DFT results

At the HSE12s level, the (110) surface of Y5Cu4Ga in P4/mmm (7.3 Å film) (remark: doubtful: it includes the strain energy of another functional's geometry) shows a surface energy of 1.16 J m-2.
According to DFT (LDA), the (110) surface plane of HfTa4C5 in #87 (film thickness 10.0 Å) (remark: doubtful: it includes the strain energy of another functional's geometry) has a surface energy of 3.15 J m-2.
At the DFT (LDA) level, the (001) surface plane of PtSbAs in #14 (film thickness 12.5 Å) (remark: doubtful: it includes the strain energy of another functional's geometry) shows a surface energy of 1.06 J m-2.
At the DFT (r2SCAN) level, the (001) surface of alpha-Cu3V2O8 in P-1 (12.1 Å film) shows a surface energy of 0.60 J m-2.